Task: estimate the r2SCAN+rVV10 result for atomic N adsorbed on Ge(111), with one Cl on each top Ge atom (coverage 0.80 per nm²) (remark: a bond of the surface opens).
Answer: deformation energy of the surface 2.65 eV, interaction energy of the deformed adsorbate and surface -5.31 eV, nonlocal dispersion term of the adsorption energy -0.12 eV, zero-point energy change on adsorption 0.09 eV and highest harmonic wavenumber of the adsorbate 691 cm-1

Q: What does HSE06 + one-dimensional multiphonon theory give for a Si_{i} center in diamond cubic silicon (spin magnetic moments of 1 and 0 μB in charge states +1 and 0, respectively, metastable in charge state +1) (remark: one charge is never the lowest (negative U); one vibration describes it poorly; from an extrapolated curve; such values missed their lab check badly, and real capture can be far faster)?
A: The direct multiphonon capture cross-section at 300 K (hole capture at charge 0) is 4.9e-14 cm², the direct multiphonon capture cross-section at 150 K (hole capture at charge 0) is 8.6e-14 cm², the direct multiphonon capture cross-section at 450 K (hole capture at charge 0) is 3.3e-14 cm², the direct multiphonon capture coefficient at 300 K (hole capture at charge 0) is 7.6e-07 cm³/s and the activation energy of the capture cross-section near 300 K (hole capture at charge 0) is -0.02 eV.

Q: What does r²SCAN give for a Ga_{i} center in ZrSi2 (zirconium disilicide) [Cmcm, no. 63] (remark: not checked against measurements; it pushes an atom of Si off its site)?
A: The solution energy (against bulk Ga) is 2.85 eV.

Q: What does RPBE//rev-vdW-DF2 give for the SiH3SiH2–H bond-breaking step Si2H6* → SiH3SiH2* + H* on Si-terminated t-MoSi2(112) with 1.8 C6H6 nm⁻² preadsorbed (supercell area of 1.65 nm²) (remark: not checked against measurements; an adsorbed state may be short-lived)?
A: The reaction energy (each species adsorbed separately) is -0.65 eV.

Q: What does r²SCAN give for Mn at the coincidence-site interface formed by joining Mo(110) to Ti(0001) (15:14 surface-cell matching with a 0.4° twist, titanium strained in plane by 1.4% and -0.6%, one interstitial solute per 1.05 nm² at its most stable site) (remark: not checked against measurements; an idealized interface, with no sites tried inside the Ti; the partner has distorted)?
A: The segregation energy from a substitutional site in bulk Mo (negative if bound) is -1.00 eV.

Task: estimate the rev-vdW-DF2 result for the band of the Si-O stretch of OH bonded to Si (mixed with the motion of the slab's own bonds; bend of OH bonded to Si; the higher in wavenumber of 2 such; 6 modes per cell) at the reacting site after the step Hf-O-H* + ZrCl4 → Hf-O-ZrCl3* + HCl (earlier: HfCl4 binds at O-H and loses Cl as HCl, then H2O replaces the grafted group's Cl with OH, releasing HCl (three times)) on α-cristobalite SiO2(101) with 4.9 single silanols per nm² (1.6 nm² cell) (remark: the product may have lower forms).
Answer: mean length of the stretching bonds 1.632 Å

Task: estimate the r2SCAN+rVV10 result for a single Bi adatom at a close-packed step of Nb(110) (remark: this method missed its lab check on metal adatoms; the slab's magnetism may be an artefact).
Answer: adsorption energy at the step's foot, from the free atom (negative if bound) -4.938 eV

Q: What does LDA give for perovskite BaZrO3 with 2 Y for Ba and 1 Ba vacancy in 8 formula units (lowest arrangement found, stress-free, space group Pmm2, pseudocubic axes a ≤ b ≤ c) (remark: not checked against measurements)?
A: The lattice constant a is 4.077 Å, the lattice constant b is 4.081 Å, the lattice constant c is 4.098 Å, the volume per formula unit is 68.17 Å³ and the mean bond angle at the anions that join octahedra is 158.8 degrees.

Q: What does ωB97X-D3(BJ) give for the protonolysis reaction Hf(CH3O)(NH2)3(g) + NH3(g) → Hf(NH2)4(g) + CH3OH(g)?
A: The activation entropy at 298 K and 1 bar (from separated reactants, singlet path) is -156.7 J/(mol K) and the zero-point contribution to the activation enthalpy (from separated reactants, singlet path) is -1.7 kJ/mol.

Q: What does r2SCAN on r2SCAN+rVV10 geometries give for the adsorbed product of the step O-InCl2* + H2O → O-InCl(OH)* + HCl (earlier: InCl3 monomer binds at O-H and loses Cl as HCl) on amorphous InGaZnO4 surface at a coverage of 6.9 OH per nm² (coverage = 0.86/nm2) (remark: one small patch, and a learned potential made the glass; the surface is metastable, as it has a lower form; the product may have lower forms)?
A: The shift of the vacuum level by the adsorbate (relative to the adsorbate-free surface) is 0.57 eV.

Task: estimate the r2SCAN + T-matrix and Boltzmann transport result for an Al_{C} center in 4H-silicon carbide [P63mc, no. 186] (4H, Al on the C(h) site, off-center (interstitial–vacancy-like), q = +4, 1 unpaired electron, no free-carrier scattering, direction-averaged) (remark: this method missed its lab check on dopants that give free carriers; the defect's scattering is probably a little low; leaves out scattering by the defect's spin or reorientation; rough, as it's largely extrapolated to long waves; rough, as its electronic state depends on the k-points).
Answer: lattice thermal conductivity at 300 K (1e21 defects/cm³) 43.0 W/(m K)

Task: estimate the r2SCAN with HSE06 band edges result for Sc on Al's site in zinc-blende AlP [F-43m] (in the growth that favours it most, with chemical potentials relative to the elements of -3.39 eV for Sc and -1.49 eV for Al) (remark: not checked against measurements).
Answer: formation energy with Fermi level at valence band top (charge 0) 1.59 eV and formation energy with Fermi level in mid gap 1.59 eV

Q: What does HSE06 give for a nearest-neighbor P_{N}–Ca_{Ga} pair in wurtzite gallium(III) nitride (spin magnetic moments of 1 and 0 μB in charge states +2 and +1, respectively, metastable in charge state +1) (remark: it has rearranged away from the named sites; one charge is never the lowest (negative U))?
A: The mass-weighted displacement ΔQ between the charge states (+2/+1) is 2.77 amu^½ Å and the largest displacement of an atom between the charge states (+2/+1) is 0.20 Å.

Q: What does harmonic transition-state theory on rev-vdW-DF2 give for CH3CH2OH* → CH3CH2O* + H* on Rh(111) precovered with 1.3 hfac nm⁻² (1.57 nm² cell, hfac: hexafluoroacetylacetonate) (remark: this method missed its lab check on clean surfaces' barriers; any barrier to entering the layer is left out)?
A: The log10 of the reaction probability per collision from the gas (300 °C, if the layer doesn't block it) is -1.9.

Q: What does r2SCAN+rVV10 on rev-vdW-DF2 geometries give for an ordered monolayer of the carboxylic acid C12H24O3 (R-COOH → RCOO* + ½ H2, R = 11-hydroxyundecyl) on Mo(110) (clean surface) (remark: not checked against measurements; a small difference, which magnifies errors; at one density or more, a carboxylate has bent over, and binds through its carbon too)?
A: The reaction energy per added molecule (on going from 4.09 to 4.77 per nm², negative if favourable) is -3.6 eV.

Task: estimate the r²SCAN result for the C_Si–H complex near the interface between SiO2 and the polar faces of 4H-SiC (in the 4H-SiC, 6.4 Å away from interface 2 with SiO2, C face (000-1)) (remark: one site in one model; the passivant doesn't stay bonded at the defect; not checked against measurements).
Answer: binding energy (positive if bound) relative to interstitial H 7.0 Å into the 4H-SiC (Fermi level at the VBM of 4H-SiC) 1.52 eV and binding energy (positive if bound) relative to interstitial H 7.0 Å into the 4H-SiC (Fermi level at mid-gap of 4H-SiC) 1.69 eV

Task: estimate the rev-vdW-DF2 result for atomic nitrogen on the bare Ru(10-10) surface (adsorbate loading of 1.09 per nm²).
Answer: shortest bond from adsorbate N to surface Ru 1.91 Å

Q: What does r²SCAN give for a nearest-neighbor V_{O}–Ca_{Ga} pair in beta-gallium(III) oxide (most stable geometry for each charge state) (remark: not checked against measurements)?
A: The lowest principal value of the elastic dipole (positive if it expands the crystal) (charge +1, Fermi level at the valence band top) is 5.1 eV, the middle principal value of the elastic dipole (positive if it expands the crystal) (charge +1, Fermi level at the valence band top) is 10.4 eV and the highest principal value of the elastic dipole (positive if it expands the crystal) (charge +1, Fermi level at the valence band top) is 14.0 eV.

Q: What does r2SCAN with HSE06 band edges + a polaron self-interaction correction give for an Er_{Ta} center in ferroelectric lithium tantalate (dopant-favourable growth limit, (Δμ_Er, Δμ_Ta) = (-8.34, -8.51) eV with respect to the elements) (remark: the guest's 4f shell is frozen; not checked against measurements)?
A: The formation energy with Fermi level at valence band top (charge -1) is 5.56 eV.

Q: What does HSE06 ΔSCF on r2SCAN geometries give for a Tc_{Zr} center in monoclinic zirconium dioxide [P21/c, no. 14] (charge +3, atom: O with 1 Tc at 1.79 Å and 2 Zr at 2.31 to 2.36 Å, 1.8 Å from the defect) (remark: such values missed their lab check)?
A: The core-level O 1s binding-energy shift (relative to the same site in the perfect crystal) is 2.09 eV and the core-level O 1s binding-energy shift (relative to the mean over O's sites in the perfect crystal) is 1.84 eV.

Task: estimate the r²SCAN result for a nearest-neighbor N_{O}–Mg_{Al} pair in sapphire (aluminum oxide) (most stable geometry for each charge state) (remark: the supercell may bias an open shell's anisotropy; not checked against measurements).
Answer: lowest principal value of the elastic dipole (positive if it expands the crystal) (charge +1, Fermi level at the valence band top) 5.7 eV, middle principal value of the elastic dipole (positive if it expands the crystal) (charge +1, Fermi level at the valence band top) 13.6 eV and highest principal value of the elastic dipole (positive if it expands the crystal) (charge +1, Fermi level at the valence band top) 21.3 eV

Q: What does r²SCAN give for Nb diffusion by exchange with a vacancy in Ti2N (dititanium nitride) [P42/mnm, no. 136] (substituting for Ti, as a complex with a vacant Ti site) (remark: not checked against measurements)?
A: The solute-vacancy binding energy (positive if they attract) is 0.18 eV.

Q: What does binary-encounter-Bethe (BEB) theory on G0W0 levels//ωB97X-D3(BJ) give for gaseous Mo(CO)2(PH3) (name: dicarbonyl(phosphine)molybdenum) (remark: not checked against measurements)?
A: The total electron-impact ionization cross section at 8 eV is 0.405 Å², the total electron-impact ionization cross section at 10 eV is 1.70 Å², the total electron-impact ionization cross section at 12 eV is 2.90 Å², the total electron-impact ionization cross section at 15 eV is 5.03 Å², the total electron-impact ionization cross section at 20 eV is 9.11 Å² and the total electron-impact ionization cross section at 30 eV is 14.4 Å².

Task: estimate the r2SCAN with semicore states result for an O atom (bonded to 2 Ga and 1 Zn at 1.85 to 1.99 Å) in amorphous Ga-Zn-O with Ga:Zn = 5:1 (quenched structure 3, no defects) (remark: such values missed their lab check; a learned potential made the glass).
Answer: quadrupole coupling C_Q of ¹⁷O 5.04 MHz